According to r²SCAN, a neutral cobalt monovacancy in CoS2 (Pa-3, No. 205) (periodic cell with 24 atoms) has a mean outward shift of the defect site's first shell of neighbours of 0.064 Å and a largest shift of a host atom of 0.072 Å.
At the r²SCAN level, a neutral iridium monovacancy in Ir3La8Te4Se (R-3m, No. 166) (periodic cell with 32 atoms) shows a mean outward shift of the defect site's first shell of neighbours of 0.141 Å and a largest shift of a host atom of 0.222 Å.
At the r²SCAN level, a neutral gallium monovacancy (site 3 of 4) in Al4Ga4P7As (R3m, No. 160) (periodic cell with 48 atoms) shows a mean outward shift of the defect site's first shell of neighbours of -0.072 Å and a largest shift of a host atom of 0.110 Å.
According to r²SCAN, a neutral zirconium antisite on the zinc site in ZnMnZr2 (P4/mmm, No. 123) (periodic cell with 32 atoms) has a mean outward shift of the defect site's first shell of neighbours of 0.074 Å and a largest shift of a host atom of 0.076 Å.
At the r²SCAN level, a neutral bromine monovacancy (3-fold site) in AuKBr6 (P-1, No. 2) (periodic cell with 32 atoms) shows a mean outward shift of the defect site's first shell of neighbours of 0.016 Å and a largest shift of a host atom of 0.361 Å.
At the r²SCAN level, a neutral cobalt monovacancy (next to 4 Co, 4 Rh and 4 W) in Co3Rh3WTi (P-4m2, No. 115) (periodic cell with 32 atoms) shows a mean outward shift of the defect site's first shell of neighbours of -0.018 Å and a largest shift of a host atom of 0.046 Å.
At the r²SCAN+D3(BJ) level, a neutral aluminum monovacancy (4-fold site) in Al2NP (R3m, No. 160) (periodic cell with 52 atoms) (remark: doubtful: the result may have an error that comes from the set-up or the analysis) shows a mean outward shift of the defect site's first shell of neighbours of 0.238 Å.
According to r²SCAN+rVV10, a neutral Mo-on-Se antisite (site 8 of 8) in TaWMo2Se8 (Cm) (24-atom cell) has a mean outward shift of the defect site's first shell of neighbours of -0.074 Å and a largest shift of a host atom of 0.111 Å.
According to r²SCAN, a neutral oxygen monovacancy in Cu6ScO8 (Fm-3m, No. 225) (periodic cell with 30 atoms) has a mean outward shift of the defect site's first shell of neighbours of -0.096 Å and a largest shift of a host atom of 0.206 Å.
At the GGA-PBEsol level, a neutral antimony monovacancy (site 2 of 3) in CdSb6S8I4 (P-1, No. 2) (periodic cell with 38 atoms) shows a mean outward shift of the defect site's first shell of neighbours of -0.191 Å and a largest shift of a host atom of 0.799 Å.
At the r²SCAN level, a neutral molybdenum monovacancy in NbMo2VO8 (Cmmm, No. 65) (periodic cell with 24 atoms) (remark: not the ground state) shows a mean outward shift of the defect site's first shell of neighbours of 0.125 Å and a largest shift of a host atom of 0.217 Å.
According to r²SCAN, a neutral Co vacancy in V6MnCo (P4/mmm) (32-atom cell) has a mean outward shift of the defect site's first shell of neighbours of -0.064 Å and a largest shift of a host atom of 0.064 Å.
According to r²SCAN, a neutral gallium monovacancy (site 1 of 2) in Ga2Zn3Ge3N8 (P-4, No. 81) (periodic cell with 32 atoms) has a mean outward shift of the defect site's first shell of neighbours of 0.193 Å and a largest shift of a host atom of 0.198 Å.
According to r²SCAN, a neutral Al-on-Ti antisite in HfTiAl2 (P4/mmm) (32-atom cell) has a mean outward shift of the defect site's first shell of neighbours of -0.006 Å and a largest shift of a host atom of 0.076 Å.
According to HSE, a neutral Se-on-S antisite (site 1 of 4) in Sn4S6SeTe (Cm) (24-atom cell) has a mean outward shift of the defect site's first shell of neighbours of 0.013 Å and a largest shift of a host atom of 0.017 Å.
At the r²SCAN level, a neutral arsenic antisite on the nitrogen site in Al2In2NAs3 (Amm2, No. 38) (periodic cell with 32 atoms) (remark: doubtful: the result may have an error that comes from the set-up or the analysis) shows a mean outward shift of the defect site's first shell of neighbours of 0.512 Å.
According to r²SCAN, a neutral Sc vacancy (site 2 of 2) in Sc2InGaO6 (R3) (40-atom cell) has a mean outward shift of the defect site's first shell of neighbours of 0.180 Å and a largest shift of a host atom of 0.259 Å.
According to r²SCAN, a neutral strontium monovacancy in Fe2Sr2OSe2F2 (I4/mmm, No. 139) (periodic cell with 36 atoms) has a mean outward shift of the defect site's first shell of neighbours of 0.231 Å and a largest shift of a host atom of 0.239 Å.
At the r²SCAN level, a neutral sulfur monovacancy in LaRbS2 (R-3m, No. 166) (periodic cell with 28 atoms) shows a mean outward shift of the defect site's first shell of neighbours of 0.116 Å and a largest shift of a host atom of 0.116 Å.
According to r²SCAN, a neutral ruthenium antisite on the tin site in SnIrRuTi (I-4m2, No. 119) (periodic cell with 32 atoms) has a mean outward shift of the defect site's first shell of neighbours of -0.082 Å and a largest shift of a host atom of 0.255 Å.
According to r²SCAN, a neutral germanium antisite on the aluminum site in Al2Co2Ge (P-3m1, No. 164) (periodic cell with 30 atoms) has a mean outward shift of the defect site's first shell of neighbours of 0.003 Å and a largest shift of a host atom of 0.070 Å.
At the r²SCAN level, a neutral gallium monovacancy (site 4 of 5) in Al2Ga5Sb7 (R3m, No. 160) (periodic cell with 42 atoms) shows a mean outward shift of the defect site's first shell of neighbours of -0.231 Å and a largest shift of a host atom of 0.248 Å.
According to r²SCAN, a neutral aluminum monovacancy in AlRh2Ta (I4/mmm, No. 139) (periodic cell with 32 atoms) has a mean outward shift of the defect site's first shell of neighbours of -0.038 Å and a largest shift of a host atom of 0.190 Å.
According to r²SCAN, a neutral Mg-on-In antisite in Mg2NbIn (P4/mmm) (32-atom cell) has a mean outward shift of the defect site's first shell of neighbours of -0.003 Å and a largest shift of a host atom of 0.025 Å.